DFT results

formula; symmetry; case; theory; remark; surface energy γ [J/m²]
Zn2SnSiP4; I-4; (101) surface; r²SCAN; may be polar; 1.06
Mn2 Ti1(213̄0) surface; P6₃/mmc; -; r²SCAN; -; 2.23